r2SCAN predicts that a neutral Co vacancy in ZrCoZn4 (Pmma) (24-atom cell) has a N(E) within ~0.4 eV of E$_{F}$ of 0.503 states/eV per atom.
rMS-RPBEl predicts that Mg$_{8}$ScPt$_{6}$ (R$\bar{3}$) has a N(E) within ~0.4 eV of E$_{F}$ of 0.383 states/eV per atom.
r2SCAN predicts that Ag$_{3}$Sn$_{4}$ (P$\bar{1}$) has a N(E) within ~0.4 eV of E$_{F}$ of 0.365 states/eV per atom.
BEEF-vdW gives the point defect $\mathrm{Hf_{Rh}}^{0}$ in Hf$_{3}$Rh$_{3}$Ni$_{2}$B (P$\bar{6}$2m) (27-atom cell) a N(E) within ~0.4 eV of E$_{F}$ of 0.473 states/eV per atom.
BEEF-vdW predicts that the point defect $\mathrm{Pd_{Pt}}^{0}$ (site 1 of 2) in Ti$_{5}$Pt$_{4}$Pd (P4/mmm) (40-atom cell) has a N(E) within ~0.4 eV of E$_{F}$ of 1.077 states/eV per atom.
r²SCAN+SOC gives a neutral Ge vacancy (site 3 of 3) in IrGe2 (C2/m) (36-atom cell) a N(E) within ~0.4 eV of E$_{F}$ of 0.383 states/eV per atom.
TM gives the point defect $\mathrm{Zr_{Ta}}$ in HfTaAg (P4/nmm) (1 in 8) a N(E) within ~0.4 eV of E$_{F}$ of 0.841 states/eV per atom.
HSE06 predicts that the point defect $\mathrm{Au_{Zn}}^{0}$ in Au$_{2}$AgZn (P4/mmm) (32-atom cell) has a N(E) within ~0.4 eV of E$_{F}$ of 0.230 states/eV per atom.
optB86b-vdW gives Hf$_{2}$Zr$_{2}$WC$_{5}$ (R3m) a N(E) within ~0.4 eV of E$_{F}$ of 0.231 states/eV per atom.
r2SCAN predicts that the point defect $\mathrm{Co_{Cu}}$ in NbPd$_{6}$Cu (P4/mmm) (1 in 4) has a N(E) within ~0.4 eV of E$_{F}$ of 0.691 states/eV per atom, a spin polarization around the Fermi energy of -6.33 %, a total spin moment per cell of 2.911 Bohr magnetons and a largest local spin magnetic moment μ$_{spin}$ of 2.358 Bohr magnetons.
r2SCAN gives the point defect $\mathrm{Pd_{Ru}}$ in rutile RuO$_{2}$ (1 in 8) a N(E) within ~0.4 eV of E$_{F}$ of 0.522 states/eV per atom.
vdW-DF-C09 predicts that Pt$_{3}$SeS$_{3}$Te$_{2}$ (P3m1) has a N(E) within ~0.4 eV of E$_{F}$ of 0.326 states/eV per atom.
HISS gives Sb substituting for S (site 3 of 5) in Sn4S5SeTe2 (Pm) (1 in 10) a N(E) within ~0.4 eV of E$_{F}$ of 0.151 states/eV per atom.
r2SCAN predicts that the point defect $\mathrm{Pt_{Pd}}$ (13-fold site) in La$_{2}$Rh$_{2}$Pd$_{4}$B (P4/mmm) (1 in 16) (remark: doubtful) has a N(E) within ~0.4 eV of E$_{F}$ of 0.190 states/eV per atom.
HISS predicts that a neutral Ti vacancy (site 1 of 3) in Hf5Ti3C8 (P1) (48-atom cell) has a N(E) within ~0.4 eV of E$_{F}$ of 0.162 states/eV per atom.
r2SCAN predicts that the point defect $\mathrm{V_{Ti}}^{0}$ in TiMnTe$_{4}$ (P$\bar{3}$m1) (24-atom cell) has a N(E) within ~0.4 eV of E$_{F}$ of 0.464 states/eV per atom, a spin polarization around the Fermi energy of 20.88 %, a total spin moment per cell of 11.85 Bohr magnetons and a largest local spin magnetic moment μ$_{spin}$ of 3.628 Bohr magnetons.